First-principles data

DFT-PBEsol gives Y2Fe2O3S3 (space group P-4m2) a volumetric mass density of 4.849 g/cm^3, an average nearest-neighbor distance ⟨d_NN⟩ of 2.134 angstrom, a cell length a of 3.624 angstrom, a c-axis length of 11.31 angstrom and an average Fe-site bond length (5 nearest neighbors) of 2.018 angstrom.

As measured, unstrained Ta2O5 (phase not stated) has a band gap of 4.2 eV (300 K). DFT-PBE gives Ta2O5 (space group Pmmn) (-1% biaxial strain in the (010) plane) a calculated E_g of 2.24 eV.